Calculated properties

- ZnPSeS2 (space group C2/m), sheet, 2 layers: DFT-LDA ionization energy 5.99 eV
- (11$\bar{2}$0)-oriented trigonal Ge$_{3}$Si$_{2}$C surface (space group P3m1), 3.7 Å thin film: DFT (PBEsol) ionization energy 4.77 eV